Compound	System	Method	Remark	Relaxation energy (charge +4, from the geometry of charge +3) [eV]	Huang Rhys factor (charge +4, from the geometry of charge +3)	Effective phonon energy (charge +4, along the +4/+3 configuration coordinate) [meV]	Relaxation energy (charge +3, from the geometry of charge +4) [eV]	Huang Rhys factor (charge +3, from the geometry of charge +4)	Effective phonon energy (charge +3, along the +4/+3 configuration coordinate) [meV]
monoclinic HfO2	As replacing O (As_{O}), on the O site with 4 Hf neighbours at a mean 2.20 Å, net spin 1 μB at charge +4 and 0 μB at charge +3	DD-r2SCAN	it has rearranged away from the named sites; one charge is never the lowest (negative U); an unsure charge correction; such values missed their lab check	0.92	25	29	0.96	26	30